With r²SCAN molecular dynamics, we obtain for the recoil ejection of OSiF2(OH) from the surface of rearranged form of amorphous SiO2 with free OH, then modified (added HF: 5.5 per nm²) (kick along the outward normal to the group OSiF2(OH) as a whole, which has 1 O-Si bond to the surface and whose O lies 2.54 Å below the highest atom, 1.45 nm² cell at 0 K) (remark: not checked against measurements; a learned potential made the glass) an outward kinetic energy left to the OSiF2(OH) once it has escaped (estimated after a recoil of 14.4 eV) of 0.35 eV and an outward kinetic energy left to the OSiF2(OH) once it has escaped (estimated after a recoil of 17.06 eV) of 5.14 eV.